DFT results

| Formula | System | Theory | Remark | Quadrupole coupling C_Q of ⁶⁷Zn [MHz] |
|---|---|---|---|---|
| am-InGaZnO$_{4}$ | Zn atom (bonded to 4 O; 3.17 Å from the defect) at interstitial H (charge -1; as a hydroxyl; nearest metals Zn at 2.3 Å, Zn at 2.5 Å, Ga at 2.6 Å, Zn at 2.6 Å and Ga at 2.7 Å) | HSE06 on r2SCAN geometries | such values missed their lab check; a learned potential made the glass; metals trap two of the electrons, and in HSE06 such forms are almost never as stable as charge +1 | 22.3 |